First-principles data

formula & space group & case & theory & remark & result \\
\hline
held-flat layered hexagonal Al$_{0.75}$Sc$_{0.25}$N with 6.25% O substituting on the anion sublattice and 2.08% charge-compensating vacancies on the cation sublattice & - & ε$_{xx}$ = ε$_{yy}$ = 0% referred to the wurtzite phase's (0001) plane, one SQS realization, Al$_{35}$Sc$_{12}$N$_{45}$O$_{3}$ & DFT (LDA) & not checked against measurements & total energy difference with respect to the wurtzite-phase film 239.0 meV per formula unit \\
hydroxylated m-ZrO$_{2}$(-111) slab with 4.5 bridge-bonded OH per nm² of surface & - & surface Zr atom (bonded to 6 O, and to O of the adsorbate; 1.6 Å below the adsorbate-free surface's top heavy atom; one of 2 alike) beside intact adsorbed Si(OEt)4, at a coverage of 0.75/nm² & PBEsol ΔSCF on r²SCAN+rVV10 geometries & its lab check passed, but had no case like this; its calibration, in a metal, may not carry over; a bond of the surface opens; less sure for a transition metal in a compound & Zr 3d5/2 binding energy (referenced to the vacuum level of the adsorbate-free surface, calibrated to one measured line) 185.89 eV \\
HfZrO$_{4}$ & Pc & defect pair of a Si-on-Hf substitution and a vacant O site (Si$_{Hf}$–Va$_{O}$), O site, CN = 2 Hf + 1 Zr, ⟨d⟩ = 2.11 Å, M = 0 μB (q = 0) and 1 μB (q = -1), metastable geometry for q = -1 & DFT-HSE06 & it has rearranged away from the named sites; such energies were too low in their lab check & vertical absorption energy for exciting an electron from the defect at charge -1 to the conduction band 1.44 eV \\
β-Ga$_{2}$O$_{3}$ & C2/m & defect pair of a Zn-on-Ga substitution and a Li interstitial defect (Zn$_{Ga}$–Li$_{i}$), global-minimum configuration found for each charge state & DFT-r2SCAN & not checked against measurements & relaxation volume for q = +2, E$_{F}$ at the VBM 12.0 Å^3; trace of the relaxation volume tensor for q = +2, E$_{F}$ at the CBM 26.4 Å^3 \\
interstitial H in non-crystalline Ga-Zn oxide of metal ratio Ga:Zn = 1:5 & - & averaged over samples, Fermi level at E$_{C}$, chemical potential from ½H$_{2}$ & DD-PBE0 & a learned potential made the glass; not checked against measurements & lowest defect formation energy over all sites, charge state +1 -0.47 eV \\
Rh(acac)(cod) adsorbed on Rh(211) precovered with 7.9 O per nm² & - & 1.78 nm² cell, acac: acetylacetonate, cod: 1,5-cyclooctadiene & r²SCAN+rVV10//rev-vdW-DF2 & the same calculation in rev-vdW-DF2 missed its lab check on clean surfaces; the surface itself rearranges; the clean surface was searched harder than the layer; the slab's lower magnetic state isn't used; it binds differently on the clean surface & shift in adsorption energy vs. the clean surface (positive if weaker) 2.17 eV \\
monoclinic HfO2 & P21/c & Os on Hf's site, charge +2, spin 1, about C1 symmetry, nucleus: O with 1 Os at 1.97 Å and 2 Hf at 2.12 Å, 1.97 Å from the atom with the most spin & DFT-HSE06 & - & a$_{iso}$(¹⁷O) -4.48 MHz; anisotropic part b of the ¹⁷O hyperfine interaction (A∥ = a$_{iso}$ + 2b) -4.12 MHz; e²qQ/h for ¹⁷O -5.82 MHz; asymmetry parameter of the electric-field-gradient (EFG) tensor 0.34; Voronoi atomic spin population ρ 0.054 electrons; net s-electron spin within the atom's projector augmented-wave sphere 0.001 electrons \\
a-In-Zn-O (cation ratio In:Zn = 5:1) & - & In atom (bonded to 6 O; 3.83 Å from the defect) at an O vacancy (charge 0; the missing O was bonded to 2 In and 2 Zn; nearest metals In at 1.6 Å, Zn at 1.9 Å, In at 2.2 Å, Zn at 2.7 Å and In at 3.8 Å) & DFT-r2SCAN & such values missed their lab check, which had only other elements; a learned potential made the glass; it may ionize in a larger cell & ¹¹⁵In quadrupolar coupling constant C_Q -179 MHz; EFG tensor asymmetry 0.87 \\
O vacancy in amorphous In–Hf–Zn–O with a cation ratio In:Hf:Zn of 3:1:2 & - & average over 3 sites with 2 In + 2 Zn around the O site, E$_{F}$ at the CBM, relative to ½O$_{2}$ & DFT-HSE06 & a learned potential made the glass; not checked against measurements; some of its traps are shallow in r2SCAN, and may ionise in a larger cell; at some sites another trap is over 1 eV lower & formation energy of the defect in the 0 charge state 3.36 eV \\
interstitial In near the interface of amorphous Al2O3 on amorphous InGa3Zn2O8 & - & 4.9 Å into the amorphous Al2O3 from interface 2, bonded to 5 O at charge +3, bonded to 2 O at charge +1 & HISS & one site in one model; shallow levels aren't counted; includes a wider rearrangement of the stack; the defect moves or rebonds away from this site & lowest-formation-energy charge state with the Fermi level at the valence band edge of amorphous InGa$_{3}$Zn$_{2}$O$_{8}$ 3 e; stable charge q with the Fermi energy at the amorphous InGa$_{3}$Zn$_{2}$O$_{8}$ conduction-band edge 1 e \\
CH$_{3}$OH* → CH$_{3}$* + OH* step on acac-precovered Ir(111) (3.1 acac nm⁻²) & - & 1.61 nm² cell, acac: acetylacetonate & RPBE//rev-vdW-DF2 & the layer has a lower arrangement that the search missed; the search may have missed a lower arrangement of the layer; only an estimate, as no saddle converged; it binds differently on the clean surface; the clean surface's cell may differ in width & coverage-induced shift of the transition-state energy from its clean-surface value, both relative to the gas phase 0.41 eV \\
clean hexagonal La$_{2}$O$_{3}$(0001) & - & ordered monolayer of the phosphonic acid C18H39O3P (R-PO(OH)2 → RPO3H* + H*, R = octadecyl, H* on a surface anion), Γ = 4.99 molecules nm⁻², 2/cell & BEEF-vdW on rev-vdW-DF2 geometries & this kind of calculation missed its lab check; such changes were mostly too negative; protons moved, so the layer isn't quite the equation's product; includes a rearrangement of the surface & change in work function after coating, taken as the vacuum-level step with band bending neglected 0.31 eV \\
the gas-phase protolysis RhCl3 + HBr → RhBrCl2 + HCl & - & - & transition-state theory with Eckart tunneling on ωB97M-V//ωB97X-D3(BJ) & this method missed its lab check on rates; a ground state's spin is unsure; overstated, as the saddle lies below the reactants & log10(k$_{∞}$/cm³ molecule⁻¹ s⁻¹) at 100 °C -10.5; log10(k$_{∞}$/cm³ molecule⁻¹ s⁻¹) at 200 °C -11.0; log10(k$_{∞}$/cm³ molecule⁻¹ s⁻¹) at 300 °C -11.3; log10(k$_{∞}$/cm³ molecule⁻¹ s⁻¹) at 400 °C -11.5 \\
O_i in a-In-Ga-Zn-O (In:Ga:Zn = 1:2:1) & - & at a site where it rests at charge 0 as a peroxide ion, with O bonded to In at 2.11 Å, Zn at 2.11 Å, and O bonded to Ga at 1.85 Å, In at 2.32 Å, Fermi level at the conduction band minimum, against ½O2 & HISS & a learned potential made the glass; not checked against measurements, and a related check on crystals missed; a single hole may be bound too weakly; one site in one model & formation energy of the defect in the -1 charge state -0.44 eV \\
N diffusion along the Σ7 (321)[-111] symmetric tilt grain boundary in bcc Mo & - & - & RPBE & the same calculation in r2SCAN missed its lab check & Q ∥ [-111] (incl. any defect formation) 0.42 eV; Q ∥ [1-45] (incl. any defect formation) 1.98 eV; change in diffusion activation energy from bulk to boundary (direction of lowest activation energy) -0.26 eV; segregation-corrected activation energy difference, Q$_{gb}$ + E$_{seg}$ − Q$_{bulk}$ (easiest direction) -1.86 eV \\
amorphous In-Ga oxide (In:Ga = 1:1) & - & Ga atom (bonded to 5 O at 1.88 to 2.07 Å), defect-free, quenched sample 8 & HSE06 on r²SCAN geometries & such values missed their lab check; a learned potential made the glass & ⁷¹Ga quadrupolar coupling constant C_Q -22.1 MHz \\
InGaZnO$_{4}$:Ge (R3m) at a doping concentration of 4.9×10²⁰ cm⁻³ (4% of Zn replaced) & - & host crystal with unmixed Ga and Zn layers at its undoped r2SCAN lattice constants, regularly spaced neutral dopants, without spin-orbit effects & DFT-r2SCAN & not checked against measurements & E$_{V}$(doped) − E$_{V}$(undoped) with the host cores aligned -0.021 eV; spectral weight retained by the valence band edge 85 %; Ge-projected weight of the valence-band edge 0.0 %; host-core-aligned shift of the conduction band minimum (CBM) with doping -0.074 eV; CBM spectral weight 98 %; proportion of the CBM wavefunction residing on Ge 0.8 % \\
hydroxylated (101) face of α-cristobalite SiO$_{2}$ with 4.9 OH nm⁻² present as single silanols & - & band of the O-H stretch of hydrogen-bonded OH bonded to Si (one mode per cell) at the reacting site before the step Hf-O-H* + Zr(NMe2)4 → Hf-O-Zr(NMe2)3* + HNMe2 (earlier: HfCl4 binds at O-H and loses Cl as HCl, then H2O replaces the grafted group's Cl with OH, releasing HCl (three times)), supercell cross-section 1.6 nm² & rev-vdW-DF2 & such values missed their lab check in r2SCAN+rVV10 & harmonic wavenumber 3229 cm^-1 \\
ScCl$_{3}$ on Al/Sc-terminated Al$_{3}$Sc(111) in the presence of preadsorbed C$_{2}$H$_{5}$ (5.2 × 10¹⁴ cm⁻²) & - & cell cross-section 1.16 nm^2 & r²SCAN+rVV10//rev-vdW-DF2 & the same calculation in rev-vdW-DF2 missed its lab check on clean surfaces; it binds differently on the clean surface & shift in adsorption energy vs. the clean surface (positive if weaker) 1.77 eV \\
clean Si(100)-p(2×2) with buckled dimers & - & one impact of a neutral 50 eV Kr atom, perpendicular impact on a slab at 0 K, lateral offsets of 1.79 Å from an uppermost Si and 0.84 Å from Si lying 1.4 Å below the top, depth positive below the highest host atom & r²SCAN molecular dynamics & one trajectory, not a mean & kinetic energy (KE) of the substrate atoms at a simulation time of 1.2 fs 0.00 eV; kinetic energy (KE) of the substrate atoms at a simulation time of 7.3 fs 0.00 eV; kinetic energy (KE) of the substrate atoms at a simulation time of 13.3 fs 0.01 eV; kinetic energy (KE) of the substrate atoms at a simulation time of 19.5 fs 0.10 eV; kinetic energy (KE) of the substrate atoms at a simulation time of 25.7 fs 0.59 eV; kinetic energy (KE) of the substrate atoms at a simulation time of 32.3 fs 2.30 eV \\
a-In-Zn-O (cation ratio In:Zn = 2:1) & - & O atom (bonded to 3 In and 1 Zn at 1.88 to 2.24 Å), defect-free quenched configuration #8 & HSE06 on r²SCAN geometries & such values missed their lab check; a learned potential made the glass & electric quadrupole coupling constant C_Q of the O-17 nucleus -2.27 MHz \\
reaction Cu(hfac)(vtms)* → Cu(CF3C(O)CC(CF3)O)(vtms)* + H* on Al-terminated θ-CuAl2(001) precovered with 13.7 H per nm² & - & 1.83 nm² cell, hfac: hexafluoroacetylacetonate, vtms: vinyltrimethylsilane, SiC5H12 & optB88-vdW//rev-vdW-DF2 & the same calculation in rev-vdW-DF2 missed its lab check on clean surfaces' barriers; the surface itself rearranges; the layer rearranges into a higher form than its reference, and a lower one may exist; it may split as it lands; the barrier may be far too high, as the path may not begin at the reactant's lowest pose; may include a further rebuilding of the surface & forward activation barrier from the adsorbed reactant 3.17 eV \\
gaseous MgCl(OEt) & - & name: chloro(ethoxo)magnesium & binary-encounter-Bethe (BEB) theory on G0W0 levels//ωB97X-D3(BJ) & this method missed its lab check & σ$_{max}$ (total electron-impact ionization) 13.9 Å² \\
amorphous As2Se3 & - & reaction Se-Se + H2O → Se-OH + H-Se of one molecule with one Se-Se bond, at one 2.37 Å bond picked as typical, with the attacked Se bonded to 1 Se and 1 As, and the leaving Se to 1 Se and 1 As at an angle of 101° to the bond, before the molecule comes & r²SCAN+rVV10 & a learned potential made the glass & Bader charge on the attacked Se atom -0.18 e; Bader effective charge of the departing Se atom -0.18 e \\